5-atom Ta cluster on the Cu(111) surface, lowest-energy isomer identified, without surface reaction | r2SCAN+rVV10 (remark: this method missed its lab check; rests on an intact structure that is metastable against reacting with the surface) | fragmentation energy into adsorbed clusters of 3 and 2 atoms: 3.34 eV
a 5-atom Mo cluster on bare CoSi2(111), ending in a Si-Co-Si trilayer, lowest form found, unreacted with the surface | r2SCAN+rVV10 (remark: this method missed its lab check; a much lower form may have been missed; a larger cell may hold a lower, longer shape; rests on an intact structure that is metastable against reacting with the surface) | fragmentation energy into adsorbed clusters of 3 and 2 atoms: 1.42 eV
Pd_5 supported on bare W₂N(001) with the tetragonal β-Mo₂N structure, lowest-energy isomer identified, without surface reaction | PBEsol (remark: the same calculation in r2SCAN+rVV10 missed its lab check; rests on an intact structure that is metastable against reacting with the surface; the surface is metastable, as it has a lower form) | fragmentation energy into adsorbed clusters of 3 and 2 atoms: 2.08 eV
Mo_5 cluster on the clean TiC(100) surface, lowest-energy isomer identified, without surface reaction | PBEsol (remark: the same calculation in r2SCAN+rVV10 missed its lab check; rests on an intact structure that is metastable against reacting with the surface) | fragmentation energy into adsorbed clusters of 3 and 2 atoms: 2.38 eV
a 5-atom Rh cluster on bare β-Mo2N(001), lowest form found, unreacted with the surface | r2SCAN+rVV10 (remark: this method missed its lab check; rests on an intact structure that is metastable against reacting with the surface; the slab's magnetism may be an artefact) | fragmentation energy into adsorbed clusters of 3 and 2 atoms: 1.30 eV
Ru5 cluster adsorbed on monolayer MoSe₂, lowest-energy isomer identified, without surface reaction | PBEsol (remark: the same calculation in r2SCAN+rVV10 missed its lab check; rests on an intact structure that is metastable against reacting with the surface) | fragmentation energy into adsorbed clusters of 3 and 2 atoms: 3.60 eV
Mo5 cluster adsorbed on monolayer MoTe₂, lowest-energy isomer identified, without surface reaction | PBEsol (remark: the same calculation in r2SCAN+rVV10 missed its lab check; rests on an intact structure that is metastable against reacting with the surface) | fragmentation energy into adsorbed clusters of 3 and 2 atoms: 4.42 eV
5-atom W cluster on the Ti(0001) surface, lowest-energy isomer identified, without surface reaction | RPBE (remark: the same calculation in r2SCAN+rVV10 missed its lab check; rests on an intact structure that is metastable against reacting with the surface; the slab's magnetism may be an artefact) | fragmentation energy into adsorbed clusters of 3 and 2 atoms: 1.45 eV
a 5-atom Mo cluster on bare NiAl(110), lowest form found, unreacted with the surface | RPBE (remark: the same calculation in r2SCAN+rVV10 missed its lab check; rests on an intact structure that is metastable against reacting with the surface) | fragmentation energy into adsorbed clusters of 3 and 2 atoms: 1.45 eV